{"compound": "bare Ru(0001)", "system": "HfCl4 adsorbed on a full inhibitor layer of methanethiol (bound by MeSH → CH3S* + ½ H2; 6.3 per nm²), 1.57 nm² cell", "method": "transition-state theory on rev-vdW-DF2//r²SCAN+rVV10", "remark": "not checked against measurements; the inhibitors move aside, over an unknown barrier; with estimated vibrations", "Arrhenius activation energy of molecular desorption at 250 °C [eV]": 0.69, "log10[k_des,mol (s⁻¹)] at 150 °C": 9.4, "log10[k_des,mol (s⁻¹)] at 250 °C": 11.0, "log10[k_des,mol (s⁻¹)] at 350 °C": 12.0}
{"compound": "hydroxylated α-Al2O3(0001) (15.3 bridging OH/nm²)", "system": "band of the symmetric Si-C stretch of CH3 bonded to Si (one mode per cell) at the reacting site after the step O-H* + SiMe3(NMe2) → O-SiMe3* + HNMe2, 1.4 nm² cell", "method": "DFT (PBEsol)", "remark": "the product may have lower forms", "average length of the bonds undergoing the stretching vibration [angstrom]": 1.887}
{"compound": "C-adsorbed bcc Mo(100), 1 C atom per simulation cell", "system": "159 Å² surface cell", "method": "r2SCAN meta-GGA", "remark": "the bare face reconstructs in this cell", "average Mo–C bond length between deposited atoms and the substrate [angstrom]": 2.16}
{"compound": "AlMe2Cl adsorbed on bare In0.5Ga0.5As(110)", "system": "coverage 0.69 per nm², intact", "method": "rev-vdW-DF2//r²SCAN+rVV10", "remark": "the same calculation in r2SCAN+rVV10 missed its lab check; the alloy is an ordered stand-in; counts from the monomer, though the vapour can be largely dimers", "adsorption energy (negative if bound) [eV]": -1.41}
{"compound": "gaseous SbMe2(NHMe)", "method": "PBE0-D3(BJ)", "μ [D]": 0.89, "HOMO level [eV]": -6.37, "computed E_gap (HOMO-LUMO) [eV]": 6.09, "ZPE [kJ mol⁻¹]": 331.2, "standard molar entropy at 298 K [J/(mol K)]": 395, "strongest infrared absorption peak, harmonic wavenumber [cm^-1]": 2987}
{"compound": "gas-phase reaction vtms → Si(CH3)2(CHCH2) + CH3", "system": "vtms: vinyltrimethylsilane, SiC5H12", "method": "a collision-limit estimate on r²SCAN-D4//PBE0-D3(BJ) with Lindemann falloff", "remark": "not checked against measurements", "log10 of the upper-bound first-order rate constant (s⁻¹) at 300 °C under 100 Pa of N2": -12.5}
{"compound": "elementary step H2* → 2 H* on IrAl(110) with mixed Al/Ir termination", "method": "rev-vdW-DF2", "remark": "this method missed its lab check; it probably has a faster way to split; the saddle is mainly another motion than the bond's breaking", "E_TS − E_IS, with the adsorbed reactant as initial state [eV]": 0.11, "E_TS relative to the gas-phase reactant [eV]": 0.06}
{"compound": "amorphous phase of InGaZnO4 (270 K/ps quench)", "system": "O atom (bonded to 1 In, 1 Ga and 2 Zn; 3.25 Å from the defect) at an O vacancy (charge 0; the missing O was bonded to 1 In, 1 Ga and 2 Zn; nearest metals Ga at 1.5 Å, Zn at 1.8 Å, In at 2.3 Å, Zn at 2.6 Å and Ga at 3.4 Å)", "method": "r2SCAN meta-GGA", "remark": "not checked against measurements; a learned potential made the glass; the structure isn't a minimum in HSE06; includes a lasting rearrangement of the glass; with the core hole its sign may differ", "O 1s BE shift (initial state only) vs. mean O BE of the defect-free film [eV]": -0.24, "change in the atom's initial-state O 1s binding energy on introducing the defect [eV]": -0.55}
{"compound": "anatase modification of TiO2", "system": "(112) film at 0% biaxial strain, space group I41/amd, the ideal anatase cell's axes a ≤ b", "method": "DFT-LDA", "remark": "not checked against measurements", "unit-cell edge length a [angstrom]": 3.742, "length of lattice vector b [angstrom]": 3.742, "c-axis length [angstrom]": 9.462, "volume per formula unit [Å^3]": 33.13}
{"compound": "gaseous ZrCl2(OtBu)", "system": "name: (tert-butoxo)dichlorozirconium", "method": "binary-encounter-Bethe (BEB) theory on Hartree-Fock orbitals with an ωB97M-V threshold", "remark": "not checked against measurements; Hartree-Fock's electronic state may differ from DFT's", "electron collisional ionisation rate coefficient in a Maxwellian plasma with kT_e = 2 eV [m³/s]": 6.1e-16, "electron collisional ionisation rate coefficient in a Maxwellian plasma with kT_e = 3 eV [m³/s]": 4.2e-15, "electron collisional ionisation rate coefficient in a Maxwellian plasma with kT_e = 5 eV [m³/s]": 2.7e-14, "electron collisional ionisation rate coefficient in a Maxwellian plasma with kT_e = 10 eV [m³/s]": 1.4e-13}
{"compound": "In-Ga-Zn oxide (amorphous, 5:1:3 metal atomic ratio)", "system": "O atom (bonded to 2 In and 1 Ga at 1.82 to 2.13 Å), defect-free, quenched sample 4", "method": "HSE06 on r²SCAN geometries", "remark": "such values missed their lab check; a learned potential made the glass", "¹⁷O quadrupole coupling constant (C_Q) [MHz]": 5.75}
{"compound": "gaseous InH", "system": "name: indium monohydride", "method": "ωB97M-V//ωB97X-D3(BJ)", "In 5p contribution to the orbital from which the electron is removed in vertical ionisation [%]": 36, "H 1s contribution to the orbital from which the electron is removed in vertical ionisation [%]": 34, "In 5s contribution to the orbital from which the electron is removed in vertical ionisation [%]": 26, "fraction of the orbital vacated by vertical ionization not spanned by the occupied free-atom shells [%]": 4, "RMS radius of the vertically ionized orbital [angstrom]": 1.9}
{"compound": "In-Ga-Zn oxide (amorphous, 2:1:2 metal atomic ratio)", "system": "O atom (neighbours Zn at 1.88 Å (which has 3 O), Zn at 1.94 Å (4 O), In at 2.03 Å (6 O); 3.02 Å from the defect) at an O vacancy (charge 0; the missing O was bonded to 1 In and 3 Zn; nearest metals Zn at 1.5 Å, Zn at 1.6 Å, In at 2.0 Å, Zn at 3.1 Å and Ga at 3.6 Å), 1 eV broadening, energy scale calibrated to ZnO's measured peak", "method": "LAK with a full core hole on r²SCAN geometries", "remark": "such values missed their lab check; a learned potential made the glass", "oxygen K-edge XAS onset (0.25 Mb cross-section threshold) [eV]": 531.44, "normalized first moment of the O K-edge XAS spectrum over 528–548 eV [eV]": 538.46, "energy of the 1st of 4 peaks in the oxygen K-edge X-ray absorption spectrum [eV]": 533.7, "photon energy of O K-edge absorption peak 2 of 4 [eV]": 537.3, "O K-edge photoabsorption peak location (no. 3 of 4) [eV]": 539.6, "position of the 4th of 4 absorption peaks at the O K edge [eV]": 546.3}
{"compound": "gaseous SiF2⁺", "system": "doublet, cation of: silicon difluoride", "method": "ωB97X-D3(BJ)", "center-to-ligand Si-F separation [angstrom]": 1.538, "angle F-Si-F [deg]": 120}
{"compound": "tetragonal ZrO2:Sr,W (P42/nmc, 3.12% Sr and 3.12% W relative to all cations)", "system": "stress-free, one quasi-random Zr30SrWO64 cell", "method": "DFT-LDA", "remark": "the same calculation in r2SCAN+rVV10 missed its lab check; functionals disagree widely", "ε_r^S (static, mean)": 39.6, "smallest principal component of the clamped static dielectric tensor": 25.0, "intermediate principal component of the static permittivity tensor (clamped)": 42.7, "greatest principal value of the static relative permittivity tensor at zero strain change": 51.2}
{"compound": "gaseous LaCl2I", "system": "name: dichloroiodolanthanum", "method": "PBE0-D3(BJ)//ωB97X-D3(BJ)", "remark": "not checked against measurements; probably a little low, as the bonds to iodine come out too short", "vertical electron affinity [eV]": 1.50, "VDE (anion) [eV]": 1.72}
{"compound": "amorphous indium-gallium oxide (1:5 In:Ga)", "system": "O atom (bonded to 1 In and 2 Ga at 1.80 to 2.22 Å), defect-free, quenched sample 1", "method": "HSE06 on r²SCAN geometries", "remark": "such values missed their lab check; a learned potential made the glass", "¹⁷O quadrupole coupling constant (C_Q) [MHz]": 5.81}
{"compound": "(110)-oriented SrTiO3/LaAlO3 perovskite superlattice", "system": "2 and 2 cation planes in turn, stress-free, space group P2/m, pseudocubic axes a ≤ b", "method": "PBEsol on r²SCAN+rVV10 geometries", "remark": "this method missed its lab check", "aa component of the electronic dielectric tensor": 5.40, "electronic dielectric constant ε_∞ along b": 5.40, "optical permittivity ε_∞ along c": 5.45}
{"compound": "amorphous SiO2 bearing 4.1 OH groups per square nanometer", "system": "Hf atom (in C11H24HfN3; bonded to 3 N and 5 C, and to O of the surface) of reacted HfCp(NMe2)3 (turned into C11H24HfN3 (with H from the slab, on O)), coverage 0.69 per nm²", "method": "r²SCAN on r²SCAN+rVV10 geometries", "remark": "one small patch, and a learned potential made the glass; the surface is metastable, as it has a lower form; other products may be lower", "Bader charge on Hf in the ground state [e]": 2.38, "q_Bader(Hf) with the core hole (hole charge included) [e]": 2.35, "number of electrons gained by the adsorbate on core-hole formation from Bader analysis, which overestimates the charge transfer": 0.17}
{"compound": "solid Ru(C9H12)(acac)2 (C9H12 has SMILES C1=CC2CC=CC(C1)C2)", "system": "molecular crystal, space group P-1, 2 formula units per primitive cell", "method": "rev-vdW-DF2", "remark": "this method missed its lab check on differences between like compounds; this functional's sublimation energies depend on the pseudopotentials", "energy of sublimation in the static-lattice approximation [kJ mol⁻¹]": 136.9, "sublimation enthalpy at 298 K from the static energy with a −2RT correction [kJ mol⁻¹]": 132.0, "cohesive energy of the crystal relative to unrelaxed molecules [kJ mol⁻¹]": 141.9, "negative of the intramolecular strain energy in the crystal [kJ mol⁻¹]": -5.0}
{"compound": "clean RuAl(110) surface", "system": "surface Al atom (bonded to 6 Ru and 3 Al, and to 2 C and Ru of the adsorbate; 0.1 Å below the adsorbate-free surface's top heavy atom) beside intact adsorbed tricarbonyl(1,3-cyclohexadiene)ruthenium, coverage 1.00 per nm²", "method": "PBEsol ΔSCF on r²SCAN+rVV10 geometries", "remark": "its lab check passed, but had no case like this", "Al 2p3/2 BE shift from the substrate signal [eV]": 0.74}
{"compound": "gas-phase dissociation HfCpMe2 → HfMe2 + Cp", "method": "PBE0-D3(BJ)//ωB97X-D3(BJ)", "remark": "not checked against measurements; the spin-orbit correction may lower a closed shell slightly too much", "BDE at 0 K [eV]": 4.43}
{"compound": "H atom transfer from adsorbed CH2NH to the Si-terminated TaSi2(10-12) surface, leaving CHNH*", "method": "harmonic transition-state theory on optB88-vdW//rev-vdW-DF2", "remark": "the same calculation in rev-vdW-DF2 missed its lab check on barriers; the surface itself rearranges", "log10 k_fwd (s⁻¹) at 200 °C": 4.2, "log10 k_fwd (s⁻¹) at 300 °C": 5.7, "log10 k_fwd (s⁻¹) at 400 °C": 6.8}
{"compound": "gas-phase formation of MoHF4 and SiH3SiH2F from MoF5 and Si2H6 via ligand exchange", "method": "PBE0-D3(BJ)//ωB97X-D3(BJ) (ωB97X-V for some structures)", "remark": "not checked against measurements", "activation enthalpy at 298 K relative to the separated reactants on the doublet surface [kJ mol⁻¹]": 40.5}
{"compound": "gas-phase electron-impact dissociative ionization FeH2(CO)4 + e⁻ → H⁺ + FeH(CO)4 + 2e⁻", "method": "PBE0-D3(BJ)//ωB97X-D3(BJ)", "remark": "not checked against measurements", "thermochemical threshold E_th(0 K) [eV]": 16.25}
{"compound": "zinc-blende GaAs", "space_group": "F-43m", "system": "interstitial H, charge -1, no free-carrier scattering, 1e20 defects/cm³", "method": "r²SCAN + T-matrix and Boltzmann transport", "remark": "this method missed its lab check on dopants that give free carriers; the defect's scattering is probably a little low", "lattice thermal conductivity κ_L at 200 K [W m-1 K-1]": 32.6, "lattice thermal conductivity κ_L at 400 K [W m-1 K-1]": 18.7, "lattice thermal conductivity κ_L at 600 K [W m-1 K-1]": 13.2}
{"compound": "dinickel silicide", "space_group": "#62", "system": "C bound to the Si vacancy, C next to 6 Ni", "method": "r2SCAN meta-GGA", "q_Bader(C) [e]": -0.77, "volume of the C atom's Bader basin [Å^3]": 8.4}
{"compound": "substrate-free Hf0.5Zr0.5O2 film with a thickness of 8 cation layers, cut parallel to the (101) plane of the polar Pca21 crystal", "system": "polar axis c, Hf and Zr in alternate planes, in-plane lattice relaxed, with areas as cut, with 1 × (OH⁻ added on the positive face and H⁺ added on the negative face) per 37 Å² cell", "method": "one-shot HSE06 on r²SCAN+rVV10 orbitals and geometries", "remark": "this method missed its lab check; sensitive to the arrangement of H; the k-mesh can miss a band edge", "bulk-referenced ionization potential of the positively polarized surface [eV]": 6.96, "IE from the bulk valence band edge (P⁻ face) [eV]": 7.01}
{"compound": "monoclinic hafnium(IV) oxide", "system": "C_{O}–H_{i} complex, on the O site with 4 Hf neighbours at a mean 2.20 Å, net spin 1 μB at charge 0 and 0 μB at charge -1, in a metastable form at charge 0", "method": "r2SCAN meta-GGA", "remark": "one charge is never the lowest (negative U); such barriers missed their lab check, and real ones can be far lower", "classical barrier for electron capture at charge state 0 (configuration-coordinate diagram) [eV]": 0.69, "Marcus barrier for electron capture in charge state 0 [eV]": 0.73}
{"compound": "Hf_Te in free-standing monolayer 2H-MoTe2", "method": "r²SCAN+rVV10", "remark": "the same atoms are lower as another defect; such values missed their lab check", "trap level E_t − E_v (0/-1) [eV]": 1.27, "trap depth E_c − E_t (0/-1) [eV]": -0.10, "ε(0/-1) vs. vacuum [eV]": -3.80}
{"compound": "clean 2×1-reconstructed Si(001) surface", "system": "band of the Si-H stretch of SiH bonded to Ge and two Si (one mode per cell) at the reacting site after the step Si2H6(g) → Si2H5* + H* (at the two atoms of one dimer (bare Si and bare Ge)), 2.4 nm² cell", "method": "r²SCAN+rVV10", "remark": "the product may have lower forms", "harmonic frequency [cm^-1]": 2156, "0→1 transition wavenumber (Morse oscillator estimate) [cm^-1]": 2075, "harmonic frequency of the deuterated isotopologue (D replacing H) [cm^-1]": 1551}
{"compound": "4H-carborundum", "system": "H_{i}–H_{i} complex, in its lowest form at each charge", "method": "DD-r²SCAN", "remark": "the pair may not be bound; not checked against measurements", "relaxation volume in charge state -2 with the Fermi level at the valence band maximum [Å^3]": 5.6, "relaxation volume in charge state -2 with the Fermi level at the conduction band minimum [Å^3]": 4.7, "∂E^f/∂ε_biax, (001) plane, tensile ε > 0, q = -2, E_F = VBM [meV/%]": -54, "rate of change of the formation energy with uniaxial-stress tensile strain along [100], q = -2, Fermi energy at the valence band edge, lowest value over orientations [meV/%]": -27, "max. dE_f/dε over orientations (uniaxial stress ∥ [100], tensile ε > 0, q = -2, E_F = E_VBM) [meV/%]": -17}